With PBEsol, we obtain for an ordered alloy with platinum at a site fraction x = 1/16 on the molybdenum sublattice of Mo (No. 229) (uncharged Mo₁₅Pt ordered cell, symmetry Pm-3m, pulled along [100] under uniaxial stress) a true stress at 11.1% elongation of 20.9 GPa, a true stress at 12.5% elongation of 20.5 GPa and a true stress at 15% elongation of 18.7 GPa.
Calculations on an ordered alloy with beryllium at a site fraction x = 1/16 on the tungsten sublattice of W (No. 229) (uncharged W₁₅Be ordered cell, symmetry Pm-3m, pulled along [100] under uniaxial stress) with RPBE yield a true stress at 15% elongation of 22.2 GPa.
With r2SCAN, we obtain for Ru (Fm-3m) (in uniaxial strain normal to (111), lateral lattice held) (remark: run without spin, though a magnetic state lies lower at the highest stress; past the first instability in r2SCAN) a true stress at 24% elongation of 53.1 GPa.
With RPBE, we obtain for an ordered alloy with yttrium at a site fraction x = 1/8 on the indium sublattice of InP (No. 216) (electrically neutral F4̄3m cell of In₇YP₈, tensile test along [111], fully relaxed apart from the imposed strain) a true stress at 13.9% elongation of 8.04 GPa, a true stress at 15% elongation of 7.97 GPa, a true stress at 15.6% elongation of 7.83 GPa, a true stress at 16.2% elongation of 7.59 GPa and a true stress at 17.5% elongation of 6.67 GPa.